DFT results

| Formula | System | Functional | Remark | Surface-normal component of the infrared intensity per cell [km/mol] |
|---|---|---|---|---|
| (101) surface of α-cristobalite SiO2 with 4.9 Q³ silanols/nm² | band of the antisymmetric Mo-Cl stretch of Cl bonded to Mo (one mode per cell) at the reacting site after the step O-MoCl4* + AlEt3 → O-MoEtCl3* + AlEt2Cl (earlier: MoCl5 binds at O-H and loses Cl as HCl), computational cell 1.6 nm² in area | PBEsol | not checked against measurements; another conformer than in r2SCAN+rVV10; the product may have lower forms; less sure, as it couples to atoms that were held | 0.0 |